compound  symmetry  case  functional  remark  result
NH2/H-terminated GaN(10-10) (one NH2 per surface Ga, one H per surface N)  -  reaction N-GaMe2* + NH3 + NH3 → N-GaMe(NH2)* + CH4 + NH3 (co-reactant's ligand exchange; following N-H* + GaMe3 → N-GaMe2* + CH4; the grafted Ga is bonded to one N and one NH2 of the surface), 0.99 nm² cell  r2SCAN+rVV10  -  ε_HOMO of the starting slab relative to the vacuum level -5.18 eV; E_LUMO − E_vac of the slab before reaction -2.62 eV; change in the slab's outward dipole per supercell on going from the initial surface to the saddle point 0.46 e Å
product complex (PC) for the ligand exchange BBr3(g) + Al(C2H5)3(g) → BBr2CH2CH3(g) + Al(C2H5)2Br(g)  -  singlet  r2SCAN-D4//ωB97X-D3(BJ)  not checked against measurements  enthalpy minus the summed enthalpies of the isolated reactants, all at 298 K -185.7 kJ mol⁻¹
the aqueous cleavage of the Si-N bond of Si(NH2)3-NH2 (a cluster model of silicon nitride) by H3PO4  -  2 further explicit waters, etchant at 1 mol/L, associative path  PBE0-D3(BJ)/SMD//B3LYP-D4  this method missed its lab check; the change with temperature is unreliable; ωB97M-V's Si-N barriers are far below those from measured etch rates  log10 k (Eyring, per bond, k in s⁻¹, 80 °C, 1 M etchant) 5.7; log10 k (Eyring, per bond, k in s⁻¹, 160 °C, 1 M etchant) 7.4
amorphous In-Ga oxide (In:Ga = 1:2)  -  O atom (bonded to 2 In and 1 Ga; 2.91 Å from the defect) at interstitial H (charge +1; as a hydroxyl; nearest metals Ga at 2.5 Å, In at 2.6 Å, Ga at 2.6 Å, In at 2.7 Å and In at 2.9 Å)  r²SCAN  such values missed their lab check; a learned potential made the glass  NQCC C_Q for ¹⁷O 4.48 MHz; quadrupolar asymmetry parameter η_Q 0.49
aqueous reaction Si(CH3)2(OSiH3)(CH=CH2) + H2O → Si(OH)(CH3)2(CH=CH2) + SiH3(OH)  -  undissociated molecules at 1 mol/L in pure water, no explicit solvent  DLPNO-CCSD(T)/CBS//B3LYP-D4 plus ωB97M-V/SMD solvation  checked against only a few measurements  ΔG at 25 °C 10.1 kJ mol⁻¹
interstitial hydrogen near the interface between amorphous Al2O3 and the underlying amorphous Si3N4  -  4.0 Å into the amorphous Si3N4 from interface 2, bonded to 1 N at charge +1, bonded to 1 N at charge -1  HSE  one site in one model; a metastable level; the H stays a proton, with its electrons on the stack's own atoms; this method missed its lab check  thermodynamic transition level ε(0/-1) relative to the valence band maximum of amorphous Si3N4 0.48 eV; E_C − E_t (0/-1, a-Si3N4) 3.97 eV; thermodynamic transition level ε(0/-1) relative to the valence band maximum of amorphous Al2O3 2.60 eV; E_C − E_t (0/-1, a-Al2O3) 2.83 eV
SiO2/Si0.5Ge0.5(001) strained to Si  -  Si dangling bond (backed by two Si and one Ge, a model of the Pb1 centre) with added H near the interface, 1.0 Å into the Si0.5Ge0.5 from interface 1  HISS  one site in one model; a lower structure may be missing; the same calculation in HSE06 missed its lab check  binding energy of H relative to a free H atom (positive if bound), charge state 0 before and after binding 3.39 eV; E_b vs. free H atom (E_F = E_V of Si0.5Ge0.5, positive when bound) 3.39 eV; energy cost of removing the bound H as a free atom with E_F at mid-gap of Si0.5Ge0.5 3.39 eV; H binding energy relative to the gas-phase atom (positive when bound, electron chemical potential at the Si0.5Ge0.5 CBM) 3.23 eV
a free-standing (101) film of 6 cation layers cut from tetragonal (P42/nmc) Hf0.5Zr0.5O2  -  indexed on a 3.6 × 3.6 × 5.2 Å cell, Hf and Zr in alternate planes, bare, doped with 2 Lu for Hf and 1 O vacancy per 45 Å² cell, dopants in the second cation layer  r2SCAN+rVV10  not checked against measurements  E_sol, Lu from bixbyite Lu2O3, monoclinic HfO2 given off -0.583 eV per Lu; change in vacuum-level offset upon doping (face nearer the dopants minus far face) -1.02 eV
amorphous In-Zn-O with In:Zn = 1:2  -  Zn atom (with a share of the trapped electrons; neighbours O at 1.95, 2.01 and 2.07 Å; nearest metal Zn at 2.53 Å; 1.65 Å from the defect) at an O vacancy (charge 0; the missing O was bonded to 1 In and 3 Zn; nearest metals Zn at 1.5 Å, Zn at 1.7 Å, Zn at 1.8 Å, In at 2.8 Å and In at 2.9 Å)  LAK on r2SCAN geometries  such values missed their lab check; a learned potential made the glass  ⁶⁷Zn C_Q 10.0 MHz; quadrupolar asymmetry parameter η_Q 0.66
Nb4N3  I4/mmm, no. 139  Ge_i diffusion  r²SCAN  -  QTAIM (Bader) net atomic charge of Ge at the saddle point -0.85 e; local magnetic moment on Ge in the transition state 0 Bohr magnetons; defect relaxation volume in the saddle-point configuration 19.3 Å³; nearest germanium-niobium distance at the transition state 2.24 angstrom; nearest germanium-nitrogen distance at the transition state 2.75 angstrom
amorphous Ga-Zn-O with Ga:Zn = 2:1  -  Zn atom (bonded to 5 O at 1.92 to 2.26 Å), defect-free, quenched sample 6  r²SCAN  such values missed their lab check; a learned potential made the glass  ⁶⁷Zn C_Q -22.8 MHz; quadrupolar asymmetry parameter η_Q 0.70
rutile stannic oxide  P4_2/mnm, no. 136  pair made of nitrogen incorporated on the oxygen sublattice and zinc incorporated on the tin sublattice, in its lowest form at each charge  DD-r2SCAN  not checked against measurements  Ω_rel for q = +3 with E_F at the valence-band maximum 7.5 Å³; ΔV_rel (q = +3, E_F = E_C) 33.3 Å³; dE_f/dε_∥ ((001) biaxial strain, tension positive, charge state +3, E_F = E_VBM) -131 meV/%; strain sensitivity of the defect formation energy under [100] uniaxial tensile stress, signed minimum over orientations (q = +3, Fermi level at VBM) -48 meV/%; formation energy change per unit tensile strain under [100] uniaxial stress, highest value over orientations, q = +3, E_F at the valence band maximum -4 meV/%
thermal Ru(hfac)2(CO)2/(CH3)3CNH2 ALD process for Ru on Ru(0001)  -  doses: 10 Pa for 2 s then 100 Pa for 10 s, with 5 s purges, hfac: hexafluoroacetylacetonate  a mean-field microkinetic model on RPBE//rev-vdW-DF2 (worse than guessing on published processes)  this model missed its lab check; the model has no sink for the precursor's carbon, so any that stays limits growth; no growth of Ru, with solid C favoured; that may be false, as this functional puts deposition too far uphill  net Ru growth per cycle at 300 °C 0.00 atoms/nm²; net Ru growth per cycle at 400 °C 0.00 atoms/nm²
hexagonal La2O3  P-3m1  N on O's site next to a vacancy of La, charge +1, at a 4-fold site of O, C1 symmetry, local vibrational mode: the 3rd highest of 3  RPBE at r2SCAN's lattice  its lab check passed, but had no case like this  harmonic wavenumber ν̃ 649 cm⁻¹
bare (001) surface of the monoclinic polymorph of HfO2  -  ordered monolayer of the carboxylic acid C12H22O2 (R-COOH → RCOO* + H*, R = undec-10-enyl, H* on a surface anion), 3.79 molecules per nm², 1 per cell  rev-vdW-DF2  not checked against measurements; the surface may rebuild to a lower form; includes a rearrangement of the surface  average reaction energy per adsorbate (uncoated surface and gas as reference, negative = favourable) -3.18 eV; areal reaction energy ΔE/A (uncoated surface and gas as reference, ΔE < 0 favorable) -12.1 eV/nm²
Cl-terminated Si0.5Ge0.5(100)-(2×1) (one Cl per dimer atom)  -  F atom (bonded to Si of the surface; F-surface Si 1.61 Å) of reacted F2 (split into 2 × F (on Si)), coverage 0.82 per nm²  r2SCAN+rVV10  one random arrangement of the alloy; other products may be lower  vertical distance above the highest heavy atom of the adsorbate-free surface -0.3 angstrom
AlHI* → AlH* + I*, Al/Cu-terminated η2-CuAl(001), axes b < c < a  -  -  optB88-vdW//rev-vdW-DF2  this method puts whole depositions too far uphill  surface reaction energy ΔE, each adsorbate in its own cell -0.23 eV
bare Rh(111)  -  ordered monolayer of the alkyne C12H5F17 (R-C≡CH → RCC* + ½ H2, R = 1H,1H,2H,2H-perfluorodecyl), 3.22 molecules per nm², 2 per cell  rev-vdW-DF2  not checked against measurements  average reaction energy per adsorbate (uncoated surface and gas as reference, negative = favourable) -2.68 eV; areal reaction energy ΔE/A (uncoated surface and gas as reference, ΔE < 0 favorable) -8.6 eV/nm²; substrate work function before coating 5.45 eV
dicobalt silicide  Pnma, no. 62  randomly distributed Si_Co substitutional defects, 6.2 per 100 lattice sites, or 9% of the Co sites, begun with parallel moments  GGA-PBEsol  any ferromagnetism of this host is weak, and may not be real  Fermi-level DOS per atom 0.73 states/(eV atom)
InP(110) surface carrying 12.2 adsorbed iodine atoms per nm², with no adsorbates beforehand  -  1.47 nm² cell  HSE06//r2SCAN+rVV10  a lower structure may exist; a rebuilt layer, which a real surface needn't reach; r2SCAN+rVV10 missed its lab check on level shifts  vacuum potential energy step change from the unmodified surface, relative to the deep-slab potential 0.94 eV
2H-MoS2  P63/mmc  N on S's site next to W on Mo's site, 2H polytype, at the measured lattice, charge 0, Cs symmetry, local vibrational mode: the highest of 3  r²SCAN  -  change in harmonic vibrational frequency on ¹⁵N labelling of the ¹⁴N atom of the defect -18.6 cm⁻¹
amorphous multicomponent oxide with In, Ga and Zn cations in a mole ratio of 2:1:1  -  O atom (neighbours Ga at 1.88 Å (which has 4 O), Zn at 1.98 Å (4 O), Zn at 2.15 Å (5 O), In at 2.23 Å (6 O)), defect-free, quenched sample 8, 1 eV broadening, energy scale calibrated to ZnO's measured peak  r2SCAN with half a core hole  such values missed their lab check; a learned potential made the glass  oxygen K-edge photoabsorption onset (defined by σ reaching 0.25 Mb) 532.18 eV; O K-edge XAS intensity-weighted average energy (IWAE, 528–548 eV) 539.01 eV; energy of the 1st of 3 peaks in the oxygen K-edge X-ray absorption spectrum 534.6 eV; position of the 2nd of 3 oxygen K-edge absorption peaks 538.7 eV; oxygen K-edge NEXAFS peak position (3rd peak out of 3) 541.3 eV
amorphous In-Zn-O with In:Zn = 1:1  -  O atom (bonded to 1 In and 3 Zn; 3.75 Å from the defect) at interstitial H (charge +1; as a hydroxyl; nearest metals Zn at 2.5 Å, Zn at 2.6 Å, Zn at 2.6 Å, In at 2.6 Å and In at 2.8 Å)  HSE06 on r2SCAN geometries  such values missed their lab check; a learned potential made the glass; the sign means little, as η is near 1  NQCC C_Q for ¹⁷O 1.85 MHz
Ni(CH2CHCH2)2* + O* → Ni(CH2CHCH2)* + CH2CHCH2O* step on the (111) surface of Ni  -  -  rev-vdW-DF2  the saddle is only one stage's, and another may be higher; DFT didn't follow the whole path  r(Ni···C) of the scissile bond in the transition structure 2.00 angstrom; C–O distance in the transition state, forming bond 2.03 angstrom; magnitude of the imaginary vibrational wavenumber at the saddle point, slab kept rigid 293 cm⁻¹; Q_ads^TS (Bader, net) -0.82 e; ΔZPE‡ (forward) 0.03 eV
amorphous multicomponent oxide with In, Ga and Zn cations in a mole ratio of 5:1:6  -  In atom (bonded to 4 O; to 5 O without the defect; 2.42 Å from the defect) at an O vacancy holding two H (charge +2; as one H on metal and a hydroxyl; the missing O was bonded to 2 In and 1 Ga; nearest metals Ga at 1.8 Å, In at 2.3 Å, In at 2.4 Å, Zn at 3.4 Å and Zn at 3.7 Å)  LAK on r2SCAN geometries  such values missed their lab check, which had only other elements; a learned potential made the glass  ¹¹⁵In NQCC (C_Q) -271 MHz
the aqueous cleavage of the Si-C bond of Si(OH)2-CH2 in the ring Si(OH)2CH2(SiH2CH2) (a cluster model of SiC or SiCO) by OH⁻  -  3 further explicit waters, etchant at 1 mol/L, associative path  PBE0-D3(BJ)/SMD//B3LYP-D4  this method missed its lab check  ΔG(separated reactants → reactant complex) at 25 °C -2.9 kJ mol⁻¹; ΔG_TS1 relative to the sum of the isolated reactants (Si–O bond making, T = 25 °C) 49.8 kJ mol⁻¹; ΔG_IM relative to the sum of the isolated reactants (adduct intermediate, T = 25 °C) 33.0 kJ mol⁻¹; G_rel(TS2) at 25 °C (Si–C bond rupture and H transfer, separated reactants = 0) 47.7 kJ mol⁻¹; relative Gibbs energy of the post-reaction complex (25 °C, separated reactants as zero) -157.1 kJ mol⁻¹
lone Pd adatom at a B-type step edge on the Pd(111) surface  -  -  GGA-PBEsol  the program warned about an electronic state  distance to the closest Pd atom at the foot of the step 2.58 angstrom; net Bader charge at the bottom of the step 0.00 e; absolute value of the Hirshfeld magnetic moment at the step's foot 0.00 Bohr magnetons
reaction Zr(CH3)2Cp2* + H* → Zr(CH3)Cp2* + CH4* on Si-terminated ZrSi2(021) (axes c < a < b)  -  -  rev-vdW-DF2  this method missed its lab check  activation barrier with respect to the separately adsorbed reactants 1.27 eV
monoclinic zirconium dioxide  P2_1/c, no. 14  pair made of carbon incorporated on the oxygen sublattice and yttrium incorporated on the zirconium sublattice, charge 0, spin 1/2, on the O site with 3 Zr at a mean 2.09 Å, about C1 symmetry  DD-PBE0 on HSE06 geometries  -  N↑ − N↓ summed over all C atoms 0.69 electrons; N↑ − N↓ summed over all O atoms 0.22 electrons; N↑ − N↓ summed over all Y atoms 0.00 electrons; N↑ − N↓ summed over all Zr atoms 0.08 electrons
wurtzite beryllia  -  pair made of boron incorporated on the beryllium sublattice and a beryllium vacancy, charge -1, atom: B with 4 O at 1.42 to 1.55 Å, part of the defect  HSE06 ΔSCF on r2SCAN geometries  such values missed their lab check, which had only other elements  B 1s binding energy minus that of boron substituting for beryllium in charge state +1 -1.50 eV
InN (P63mc) with Sn on 6.25% of the In sites (2.0×10²¹ cm⁻³)  -  periodic array of neutral dopants, at the undoped r2SCAN lattice, no spin-orbit coupling  LAK on r2SCAN geometries  not checked against measurements  theoretical undoped band-gap energy E_g0 0.349 eV
gas-phase ion-pair formation e⁻ + Zr(OMe)3(OSiMe3) → Zr(OMe)2(OSiMe3)⁺ (rearranged) + OCH3⁻ + e⁻  -  -  PBE0-D3(BJ)//ωB97X-D3(BJ)  not checked against measurements  thermodynamic threshold (T = 0 K) 8.94 eV